First-principles data

formula	system	method	remark	core-level C 1s binding-energy shift (relative to C bonded to 3 H and C in gaseous APTES) [eV]	initial-state part of the C 1s shift (relative to C bonded to 3 H and C in gaseous APTES) [eV]
amorphous SiO2 with 4.1 OH per nm²	C atom (in a molecule with no bond to the surface; bonded to 3 H and C; 0.7 Å below the adsorbate-free surface's top heavy atom; one of 2 alike) of intact adsorbed (3-aminopropyl)triethoxysilane, coverage 0.69 per nm²	r2SCAN ΔSCF on r2SCAN+rVV10 geometries	not checked against measurements; one small patch, and a learned potential made the glass; the surface is metastable, as it has a lower form	-0.14	0.71